DFT results

Task: estimate the r2SCAN meta-GGA result for the SnCr3N(001) surface (space group P-4m2) (CrSn-terminated, with Cr beneath).
Answer: work function φ 4.19 eV

Q: What does r²SCAN+rVV10 with HSE06 band edges give for As-site Sn (SnAs) in As2Se2S (space group C2/m) (4i, frac. coords. 0.11 0 0.42, growth conditions minimizing the defect's E_form)?
A: The formation energy (charge +1, Fermi level at VBM) is 0.40 eV, the formation energy (charge 0, Fermi level at VBM) is 0.87 eV and the formation energy (charge -1, Fermi level at VBM) is 0.88 eV.

Q: What does r²SCAN with HSE06 band edges give for a N-on-Al antisite (NAl) in aluminum nitride (space group P42/mnm) (in the growth environment that most promotes this defect)?
A: The formation energy (charge +2, Fermi level at VBM) is 5.86 eV, the formation energy (charge +1, Fermi level at VBM) is 6.89 eV, the formation energy (charge 0, Fermi level at VBM) is 9.22 eV, the formation energy (charge -1, Fermi level at VBM) is 11.76 eV, the formation energy (charge -2, Fermi level at VBM) is 14.87 eV and the formation energy (charge -3, Fermi level at VBM) is 19.01 eV.

Task: estimate the r2SCAN meta-GGA result for the GaAgSeS(11-1) surface (space group Cc) (Se-terminated, with Ga beneath, from the bulk band edges).
Answer: electron affinity χ 4.61 eV

Q: What does r2SCAN meta-GGA give for Ag2NiRhO4 (space group P2/m)?
A: The formation energy from the elements is -0.78 eV atom⁻¹.

Task: estimate the r2SCAN meta-GGA result for the Mg12Ba(110) surface (space group I4/mmm) (terminated by half a layer of BaMg2, with 2 Mg beneath).
Answer: surface formation energy 0.81 J/m2

Task: estimate the r²SCAN+rVV10 with HSE06 band edges result for S-site P (PS) in TiBa2S4 (space group Pnma) (crystallographic site 4c, frac. coords. [0.19, 0.25, 0.4]).
Answer: no. of unpaired electrons for defect charge +3 0.00, no. of unpaired electrons for defect charge +2 1, no. of unpaired electrons for defect charge +1 0.00 and no. of unpaired electrons for defect charge -1 0.00

Q: What does r2SCAN meta-GGA give for the Heusler CrRu2Ge(111) surface (Ru-terminated, with Cr beneath, from the bulk band edges)?
A: The electron affinity χ is 3.87 eV.

Task: estimate the r2SCAN meta-GGA result for a hole trapped by its own lattice distortion in ZrCa3Si2O9 (space group P21/c).
Answer: trapping energy E_trap 0.93 eV, level energy relative to the VBM (E − E_VBM) 2.49 eV and lattice deformation energy 1.56 eV

Q: What does r2SCAN meta-GGA give for a dilute Pt solute in Zr6RhTe2 (space group P-62m) (remark: it replaces Rh; with a chemical potential of -2.0 eV for the replaced atom)?
A: The enthalpy of solution from the pure element is -2.71 eV.

Task: estimate the r2SCAN meta-GGA result for the (101) surface of Mg6CrVO8 (space group P4/mmm) (ending in MgVO2 over Mg2O2).
Answer: work function φ 2.70 eV

Q: What does RPA+ on r²SCAN's orbitals give for interstitial Al diffusion in indium phosphide (zinc-blende, q=+3)?
A: The 3D migration barrier is 1.59 eV.

Q: What does r2SCAN meta-GGA give for the Pd2Mo3N(100) surface (space group P4132) (Mo-terminated, with Pd beneath)?
A: The displacement of surface molybdenum atoms away from the middle of the slab is -0.27 Å.

Task: estimate the r2SCAN meta-GGA result for the ordered ZnSe0.75S0.25(10-116) surface (space group R3m) (Zn4Se3S-terminated, with Zn4Se3S beneath).
Answer: surface energy γ̄ (mean of top and bottom surfaces) 0.44 J/m2 and half the trace of the mean surface stress tensor (tensile positive) 0.3 N/m

Task: estimate the r2SCAN meta-GGA result for the ordered Hf0.5Zr0.5O2(111) surface (space group P4/nbm) (O-terminated, with 2 O beneath).
Answer: computed E_g,surf 3.88 eV

Q: What does HSE06 hybrid DFT give for the BiFeSe3O9(001) surface (space group P212121) (Se-terminated, with O beneath, from the bulk band edges)?
A: The electron affinity χ is 3.75 eV.